{"formula": "O vacancy with added H near the amorphous HfO2/amorphous InGaZn4O7 interface", "case": "z = 6.7 Å into amorphous InGaZn4O7, with z = 0 at interface 1", "xc": "HISS", "remark": "one site in one model; a lower structure may be missing; the passivant doesn't stay bonded at the defect; includes a wider rearrangement of the stack; its depth differs with its charge; not checked against measurements", "energy gain on capture of a free H atom (positive if bound), Fermi level at the a-InGaZn4O7 valence band maximum [eV]": 5.67, "Eb(H) at EF = midgap of a-InGaZn4O7 (vs. free H atom, Eb > 0 means bound) [eV]": 3.98}
{"formula": "Si vacancy with added H near the interface of SiO2 on the polar faces of 4H-SiC", "case": "d = 3.2 Å into 4H-SiC, interface 1: SiO2/Si-face 4H-SiC(0001)", "xc": "DFT-r2SCAN", "remark": "one site in one model; not checked against measurements", "binding energy of H relative to a free H atom (positive if bound), charge state -1 before and after binding [eV]": 4.17, "binding energy of H relative to a free H atom (positive if bound), charge state -2 before and after binding [eV]": 4.21, "binding energy of H relative to a free H atom (positive if bound), charge state -3 before and after binding [eV]": 4.30, "binding energy with respect to free atomic hydrogen for a mid-gap Fermi level in 4H-SiC (positive means favourable) [eV]": 4.17, "E_bind(H) (isolated-atom reference, exothermic positive, EF = E_CBM of 4H-SiC) [eV]": 4.30}
{"formula": "an O vacancy with added H near the interface of amorphous SiO2 on amorphous InGaZnO4 (model 2)", "case": "2.1 Å into the amorphous InGaZnO4 from interface 2", "xc": "DFT-r2SCAN", "remark": "one site in one model; a lower structure may be missing; the passivant doesn't stay bonded at the defect; its depth differs with its charge; not checked against measurements", "energy gain on capture of a free H atom (positive if bound), Fermi level at the a-InGaZnO4 valence band maximum [eV]": 4.21, "Eb(H) at EF = midgap of a-InGaZnO4 (vs. free H atom, Eb > 0 means bound) [eV]": 3.46, "dissociation energy for release of a free H atom, EF = E_CBM of a-InGaZnO4 [eV]": 2.70}
{"formula": "Si dangling bond (backed by two Si and one O) with added H near the interface of HfO2/SiO2 on Si(001)", "case": "interface 4 (lower Si(001) face in contact with SiO2), 0.5 Å into the Si", "xc": "DFT-HSE06", "remark": "one site in one model; a lower structure may be missing; this method missed its lab check", "binding energy of H relative to a free H atom (positive if bound), charge state 0 before and after binding [eV]": 3.64, "H detachment energy to a free atom (electron chemical potential at the Si valence band top, positive if bound) [eV]": 3.39, "Eb vs. free H atom (EF at Si midgap, positive if bound) [eV]": 3.64, "binding energy relative to an isolated H atom with the Fermi level at the Si conduction band minimum (positive = bound) [eV]": 3.60}
{"formula": "N dangling bond (backed by two Si) with added H near the interface of SiO2 on Si3N4 (model 2)", "case": "z = 0.9 Å into amorphous Si3N4, with z = 0 at interface 2", "xc": "HISS", "remark": "one site in one model; a lower structure may be missing; not checked against measurements", "binding energy of H relative to a free H atom (positive if bound), charge state 0 before and after binding [eV]": 4.96, "energy gain on capture of a free H atom (positive if bound), Fermi level at the a-Si3N4 valence band maximum [eV]": 4.96, "Eb(H) at EF = midgap of a-Si3N4 (vs. free H atom, Eb > 0 means bound) [eV]": 3.89, "dissociation energy for release of a free H atom, EF = E_CBM of a-Si3N4 [eV]": 1.26}
{"formula": "Sn_Ga-H complex near the a-Al2O3/a-InGaZnO4 interface", "case": "z = 0.6 Å into amorphous InGaZnO4, with z = 0 at interface 1", "xc": "HISS", "remark": "one site in one model; includes a wider rearrangement of the stack; not checked against measurements", "binding energy of H relative to a free H atom (positive if bound), charge state +1 before and after binding [eV]": 1.58, "dissociation energy for release of a free H atom, EF = E_CBM of a-InGaZnO4 [eV]": 2.97}
{"formula": "O vacancy with added H near the amorphous HfO2/amorphous In3GaZn2O8 interface", "case": "z = 0.5 Å into amorphous In3GaZn2O8, with z = 0 at interface 2", "xc": "DFT-HSE06", "remark": "one site in one model; not checked against measurements", "binding energy of H relative to a free H atom (positive if bound), charge state +1 before and after binding [eV]": 3.24}
{"formula": "an O dangling bond (backed by two Hf) with added H near the interface of amorphous HfO2 on monolayer WSe2", "case": "1.4 Å into the amorphous HfO2 from interface 2", "xc": "HSE06+D3(BJ)", "remark": "one site in one model; a lower structure may be missing; not checked against measurements", "binding energy (positive if bound) relative to a free H atom (Fermi level at the VBM of monolayer WSe2) [eV]": 3.79, "binding energy (positive if bound) relative to a free H atom (Fermi level at mid-gap of monolayer WSe2) [eV]": 2.92, "binding energy (positive if bound) relative to a free H atom (Fermi level at the CBM of monolayer WSe2) [eV]": 2.04}
{"formula": "O vacancy with added H near the amorphous Al2O3/amorphous In3GaZn2O8 interface", "case": "z = 5.2 Å into amorphous Al2O3, with z = 0 at interface 1", "xc": "DFT-r2SCAN", "remark": "one site in one model; not checked against measurements", "binding energy of H relative to a free H atom (positive if bound), charge state +1 before and after binding [eV]": 3.93}
{"formula": "H-decorated Sn_In defect in the near-interface region of a-Al2O3 on bixbyite In2O3(001)", "case": "in bixbyite In2O3, 3.7 Å from interface 1", "xc": "DFT-HSE06", "remark": "one site in one model; not checked against measurements", "H binding energy Eb (vs. free atom, EF at the bixbyite In2O3 VBM, positive = bound) [eV]": 4.56, "E_bind(H) (isolated-atom reference, exothermic positive, EF at midgap of bixbyite In2O3) [eV]": 3.26, "hydrogen binding energy referenced to the isolated atom in the n-type limit (Fermi energy at the CBM of bixbyite In2O3, positive if favorable) [eV]": 1.96}
{"formula": "triply Si-backbonded Si dangling-bond defect with additional H close to where SiO2 meets the (001) face of silicon", "case": "Si side of interface 2, d = 0.8 Å", "xc": "DFT-HSE06", "remark": "one site in one model; a lower structure may be missing; this method missed its lab check", "binding energy of H relative to a free H atom (positive if bound), charge state 0 before and after binding [eV]": 3.41, "H detachment energy to a free atom (electron chemical potential at the Si valence band top, positive if bound) [eV]": 3.41, "Eb vs. free H atom (EF at Si midgap, positive if bound) [eV]": 3.41, "binding energy relative to an isolated H atom with the Fermi level at the Si conduction band minimum (positive = bound) [eV]": 3.11}
{"formula": "triply Si-backbonded Si dangling-bond defect with additional H close to where Si2N2O meets the (001) face of silicon", "case": "Si side of interface 2, d = 1.0 Å", "xc": "HISS", "remark": "one site in one model; a lower structure may be missing; the same calculation in HSE06 missed its lab check", "binding energy of H relative to a free H atom (positive if bound), charge state 0 before and after binding [eV]": 3.36, "H detachment energy to a free atom (electron chemical potential at the Si valence band top, positive if bound) [eV]": 3.28, "Eb vs. free H atom (EF at Si midgap, positive if bound) [eV]": 3.36, "binding energy relative to an isolated H atom with the Fermi level at the Si conduction band minimum (positive = bound) [eV]": 3.22}
{"formula": "a Ge dangling bond (backed by three O) with added H near the interface of nitrided GeO2 on Ge(001)", "case": "5.1 Å into the amorphous GeO2 from interface 1", "xc": "HISS", "remark": "one site in one model; a lower structure may be missing; not checked against measurements", "binding energy of H relative to a free H atom (positive if bound), charge state 0 before and after binding [eV]": 3.72, "Eb vs. free H atom (EF at Ge midgap, positive if bound) [eV]": 3.72, "binding energy relative to an isolated H atom with the Fermi level at the Ge conduction band minimum (positive = bound) [eV]": 3.49}
{"formula": "Si DB (back bonds: 2 Si, 1 O) + H near the HfO2/Si(001) interface", "case": "0.5 Å beneath the top (001) surface of Si in contact with HfO2, interface 1", "xc": "HISS", "remark": "one site in one model; a lower structure may be missing; the same calculation in HSE06 missed its lab check", "binding energy of H relative to a free H atom (positive if bound), charge state 0 before and after binding [eV]": 3.67, "H detachment energy to a free atom (electron chemical potential at the Si valence band top, positive if bound) [eV]": 3.25, "Eb vs. free H atom (EF at Si midgap, positive if bound) [eV]": 3.67, "binding energy relative to an isolated H atom with the Fermi level at the Si conduction band minimum (positive = bound) [eV]": 3.63}
{"formula": "Si dangling bond (backed by three O) with added H near the interface of nitrided SiO2 on Si0.75Ge0.25(110) strained to Si", "case": "z = 6.1 Å into amorphous SiO2, with z = 0 at interface 1", "xc": "HISS", "remark": "one site in one model; a lower structure may be missing; the same calculation in HSE06 missed its lab check", "binding energy of H relative to a free H atom (positive if bound), charge state 0 before and after binding [eV]": 4.29, "H BE w.r.t. isolated atom (Fermi level at Si0.75Ge0.25 VB maximum, positive = bound) [eV]": 3.99, "energy cost of removing the bound H as a free atom with EF at mid-gap of Si0.75Ge0.25 [eV]": 4.29, "E_bind(H) (isolated-atom reference, exothermic positive, EF = E_CBM of Si0.75Ge0.25) [eV]": 4.29}
{"formula": "B on Si's site with added H near the interface of HfO2/SiO2 on Si0.75Ge0.25(001) strained to Si", "case": "3.1 Å below interface 1 on the Si0.75Ge0.25 side, top SiO2/Si0.75Ge0.25(001) interface", "xc": "HISS", "remark": "one site in one model; not checked against measurements", "binding energy of H relative to a free H atom (positive if bound), charge state -1 before and after binding [eV]": 1.24, "H BE w.r.t. isolated atom (Fermi level at Si0.75Ge0.25 VB maximum, positive = bound) [eV]": 2.46, "energy cost of removing the bound H as a free atom with EF at mid-gap of Si0.75Ge0.25 [eV]": 1.87, "E_bind(H) (isolated-atom reference, exothermic positive, EF = E_CBM of Si0.75Ge0.25) [eV]": 1.28}
{"formula": "H-decorated O dangling bond at an Hf–O–Hf site near the interface of monolayer WS2 capped with amorphous HfO2", "case": "z = 1.2 Å into amorphous HfO2, with z = 0 at interface 1", "xc": "HSE06+D3(BJ)", "remark": "one site in one model; a lower structure may be missing; not checked against measurements", "binding energy of H relative to a free H atom (positive if bound), charge state 0 before and after binding [eV]": 5.15, "binding energy (positive if bound) relative to a free H atom (Fermi level at the VBM of monolayer WS2) [eV]": 5.14, "binding energy (positive if bound) relative to a free H atom (Fermi level at mid-gap of monolayer WS2) [eV]": 4.11, "binding energy (positive if bound) relative to a free H atom (Fermi level at the CBM of monolayer WS2) [eV]": 3.07}
{"formula": "an As dangling bond (backed by two Ga) with added H near the interface of Al2O3 on As-terminated GaAs(001)", "case": "0.7 Å into the GaAs from interface 1, the upper As-terminated (001) face of GaAs against Al2O3", "xc": "DFT-HSE06", "remark": "one site in one model; a lower structure may be missing; not checked against measurements", "binding energy of H relative to a free H atom (positive if bound), charge state 0 before and after binding [eV]": 2.84, "H BE w.r.t. isolated atom (Fermi level at GaAs VB maximum, positive = bound) [eV]": 1.79, "energy cost of removing the bound H as a free atom with EF at mid-gap of GaAs [eV]": 2.41, "E_bind(H) (isolated-atom reference, exothermic positive, EF = E_CBM of GaAs) [eV]": 2.26}
{"formula": "an O vacancy with added H near the interface of amorphous Al2O3 on amorphous InGa3Zn2O8", "case": "0.7 Å into the amorphous Al2O3 from interface 1", "xc": "HISS", "remark": "one site in one model; a lower structure may be missing; the passivant doesn't stay bonded at the defect; includes a wider rearrangement of the stack; not checked against measurements", "energy gain on capture of a free H atom (positive if bound), Fermi level at the a-InGa3Zn2O8 valence band maximum [eV]": 6.84, "Eb(H) at EF = midgap of a-InGa3Zn2O8 (vs. free H atom, Eb > 0 means bound) [eV]": 4.94, "dissociation energy for release of a free H atom, EF = E_CBM of a-InGa3Zn2O8 [eV]": 3.03}
{"formula": "Ge dangling bond (backed by two Ge and one Si) with added H near the interface of SiO2 on relaxed Si0.25Ge0.75(001)", "case": "within Si0.25Ge0.75, 0.5 Å from interface no. 2", "xc": "DFT-r2SCAN", "remark": "one site in one model; a lower structure may be missing; the same calculation in HSE06 missed its lab check", "binding energy of H relative to a free H atom (positive if bound), charge state 0 before and after binding [eV]": 3.20, "H BE w.r.t. isolated atom (Fermi level at Si0.25Ge0.75 VB maximum, positive = bound) [eV]": 3.20, "energy cost of removing the bound H as a free atom with EF at mid-gap of Si0.25Ge0.75 [eV]": 3.10, "E_bind(H) (isolated-atom reference, exothermic positive, EF = E_CBM of Si0.25Ge0.75) [eV]": 2.86}
{"formula": "near-interface Si dangling bond (three Si–C back bonds) in Al2O3/4H-SiC(0001) after H addition", "case": "d = 0.9 Å into 4H-SiC, interface 1: Al2O3/Si-face 4H-SiC(0001)", "xc": "HISS", "remark": "one site in one model; a lower structure may be missing; the same calculation in HSE06 missed its lab check", "binding energy of H relative to a free H atom (positive if bound), charge state 0 before and after binding [eV]": 3.83, "Eb(H) (free-atom reference, EF = EV of 4H-SiC, positive if bound) [eV]": 1.86, "binding energy with respect to free atomic hydrogen for a mid-gap Fermi level in 4H-SiC (positive means favourable) [eV]": 3.70, "E_bind(H) (isolated-atom reference, exothermic positive, EF = E_CBM of 4H-SiC) [eV]": 3.16}
{"formula": "Al_Zn-H complex near the a-Al2O3/a-InGaZn4O7 interface", "case": "z = 0.1 Å into amorphous InGaZn4O7, with z = 0 at interface 1", "xc": "DFT-HSE06", "remark": "one site in one model; the passivant doesn't stay bonded at the defect; not checked against measurements", "binding energy of H relative to a free H atom (positive if bound), charge state +1 before and after binding [eV]": -0.16}
{"formula": "an O vacancy with added H near the interface of amorphous HfO2 on amorphous In2O3", "case": "1.3 Å into the amorphous In2O3 from interface 1", "xc": "HISS", "remark": "one site in one model; a nearby site is lower; a lower state of another sort isn't counted; a lower structure may be missing; the passivant doesn't stay bonded at the defect; its depth differs with its charge; not checked against measurements", "energy gain on capture of a free H atom (positive if bound), Fermi level at the a-In2O3 valence band maximum [eV]": 5.91, "Eb(H) at EF = midgap of a-In2O3 (vs. free H atom, Eb > 0 means bound) [eV]": 4.43, "dissociation energy for release of a free H atom, EF = E_CBM of a-In2O3 [eV]": 2.95}
{"formula": "O vacancy near the Si4O5N2-on-Si(001) interface after H addition to the defect", "case": "z = 0.3 Å into amorphous Si4O5N2, with z = 0 at interface 1", "xc": "HISS", "remark": "one site in one model; its depth differs with its charge; not checked against measurements", "binding energy relative to an isolated H atom with the Fermi level at the Si conduction band minimum (positive = bound) [eV]": 2.07}